DFT results

- reaction Hf(HN(CH3)2)(N(CH3)2)2(NH)* → Hf(N(CH3)2)2(NH)* + HN(CH3)2* on Hf/N-terminated HfN(100): optB88-vdW//rev-vdW-DF2 (remark: this method puts whole depositions too far uphill; the program warned about an electronic state) ΔE<sub>r</sub> (each adsorbed species calculated separately) 0.05 eV
- monoclinic HfO2 (space group P21/c), interstitial C, net spin 1 μB at charge +3 and 0 μB at charge +2, in a metastable form at charge +3: DD-r2SCAN (remark: one charge is never the lowest (negative U); the host also self-traps holes; such values missed their lab check) Franck-Condon photoionization energy for hole release from charge +3 3.02 eV
- diffusion of the Al vacancy along the (01-12) twin boundary in corundum Al2O3, charge state q = -3: DFT (PBEsol) (remark: not checked against measurements; no finite-size charge correction) ΔE<sub>m</sub> ([2-1-10]) 0.79 eV, ΔE<sub>m</sub> ([01-1-1]) 1.01 eV, lowest activation energy for migration along the boundary minus that in the bulk -1.33 eV
- slab of Pca2_1 ZrO<sub>2</sub>(111) in contact on both sides with the Si face of short-circuited NiSi<sub>2</sub>(111) electrodes, idealized single-domain stack with sharp interfaces, film of 6 cation planes, its in-plane lattice imposed on NiSi<sub>2</sub> (CaF2 prototype), polarization taken as the change from cubic fluorite: r2SCAN+rVV10 (remark: this method missed its lab check; the electrode is strained by up to 5.6%; includes any change in the interface's bonding) electron barrier with polarization pointing away from the electrode minus that with it pointing toward the electrode -0.40 eV, electron barrier for polarization away from the electrode minus that for polarization toward it, with the difference scaled to a thick film -0.33 eV, λ<sub>eff</sub> -0.047 Å